Calculated properties

Experimentally, KSb4F13 (I-4) has a density of 4.32 g/cm³ (measured density). DFT (r2SCAN) gives KSb4F13 (I-4) a density of 4.42 g/cm³, an energy above competing phases of -11 meV/atom and a cohesive energy of 3.83 eV/atom.
DFT (r2SCAN) predicts that UTaO5F (P-1) has a density of 7.10 g/cm³ and a cohesive energy of 6.79 eV/atom.
r2SCAN gives WSe2:Nb ([Nb] = 10^20.6 cm⁻³, growth temperature 1100 °C, anion share 0.65) (remark: an upper limit) a log10 of the compensating charge per cm³ of 12.
hybrid DFT (HSE06) gives Sm4N2Se3 (C2/m) (remark: 4f levels left out) a theoretical least direct gap of 2.13 eV.